Simulation summary

amorphous HfO2 with 6.7 OH per nm², then modified (added HCl: 5.0 per nm²), recoil ejection of HfCl3 from the surface, kick along the outward normal to the group HfCl3 as a whole with ligands that it shared with its neighbours, which has 4 Hf-O and 1 Cl-Hf bonds to the surface and whose Hf lies 1.85 Å below the highest atom, 1.19 nm² cell at 0 K, one trajectory after a recoil of 8.154 eV, the departing fragment being the kicked atoms with any ligands that hung on them, less any that have broken away
functional: r2SCAN molecular dynamics
remark: may be off, as the trajectory didn't conserve energy well; a learned potential made the glass
upward displacement of the departing fragment at t = 360.56 fs: 3.50 Å
upward displacement of the departing fragment at t = 455.29 fs: 4.01 Å